DFT results

GGA-PBEsol predicts that CoMnNiPt (Pmmm, orthorhombic) (biaxially strained by +0.75% in the (001) plane) has a lowest zone-center optical phonon frequency (negative if imaginary) of 157.8 cm-1.